Formula; Case; Theory; Remark; Energy change from the bare film (per H2O taken up, negative if favorable) [eV]
free-standing ZrO2 slab (parent phase: polar orthorhombic Pca21, orientation: (011), cation layers: 8); polar axis c, with 5 H2O taken up on each face per 38 Å² cell; r2SCAN on r2SCAN+rVV10 geometries; "the same calculation in r2SCAN+rVV10 missed its lab check; includes the effect of the field from its faces' net charge; rough, as the bare film leaves this phase"; -0.904